With HSE06 ΔSCF on r²SCAN geometries, we obtain for a Ga atom (with a share of the trapped electrons; neighbours O at 1.89, 1.89 and 1.99 Å; nearest metal Zn at 2.50 Å; 1.43 Å from the defect) at an O vacancy holding one H (charge -1; as H on metal; the missing O was bonded to 2 Ga and 1 Zn; nearest metals Zn at 1.4 Å, Ga at 1.4 Å, Ga at 2.0 Å, Zn at 3.4 Å and Zn at 3.7 Å) in a-InGaZnO4 (cooling rate 3 K/ps) (remark: not checked against measurements; a learned potential made the glass; it may ionize in a larger cell; metals trap two of the electrons, and in HSE06 such forms are almost never as stable as charge +1; without the cell's charged background, about 0.2 eV higher per unit of positive charge) a XPS chemical shift ΔE_b of the Ga 2p level relative to its mean in the defect-free film of -0.89 eV.